Computed values

Compound & Space group & Functional & Bulk over shear modulus & Longitudinal sound speed [km/s] & Transverse sound speed [km/s] & Mean sound speed [km/s] & Debye temperature [K] & Minimum lattice thermal conductivity [W/(m K)] \\
\hline
AgCoIrF6 & P-31c & r2SCAN+U & 3.66 & 3.49 & 1.56 & 1.76 & 216 & 0.62 \\